First-principles data

Formula, System, Theory, Remark, +1/-1 CTL referenced to the VBM of amorphous InGa3Zn2O8 [eV], "Ec − E(+1/-1), amorphous InGa3Zn2O8 [eV]", +1/-1 CTL referenced to the VBM of amorphous Al2O3 [eV], "Ec − E(+1/-1), amorphous Al2O3 [eV]"
interstitial H atom in the vicinity of the a-Al2O3/a-InGa3Zn2O8 interface, "1.3 Å into the amorphous InGa3Zn2O8 from interface 2, bonded to 1 O at charge +1, bonded to 1 Ga + 1 In at charge -1", HSE06, one site in one model; one charge is only metastable; the glass itself may hold the carrier; not converged with the cell's size; its depth differs with its charge; this method missed its lab check, 3.81, -0.95, 3.43, 2.01